First-principles data

MoMn2Co (Fm-3m) was studied in r2SCAN, where its interband ε2 (0.5 eV) equals 14, its interband ε2 (0.75 eV) equals 21, its interband ε2 (1 eV) equals 31, its interband ε2 (1.25 eV) equals 26, its interband ε2 (1.5 eV) equals 37 and its interband ε2 (2 eV) equals 32. La4Al5Br2 (Cmmm) was studied in r2SCAN, where its interband ε2 (0.5 eV) equals 33, its interband ε2 (0.75 eV) equals 29, its interband ε2 (1 eV) equals 22, its interband ε2 (1.25 eV) equals 16, its interband ε2 (1.5 eV) equals 16 and its interband ε2 (2 eV) equals 13. Within r2SCAN, CaAg10Ga2 (Fmmm) is found to have an interband ε2 (3 eV) of 4.5 and an interband ε2 (5 eV) of 3.9. Within r2SCAN, CaRhIrAl2 (P4/nmm) is found to have an interband ε2 (0.5 eV) of 64, an interband ε2 (0.75 eV) of 51, an interband ε2 (1 eV) of 28, an interband ε2 (1.25 eV) of 25, an interband ε2 (1.5 eV) of 28 and an interband ε2 (2 eV) of 22.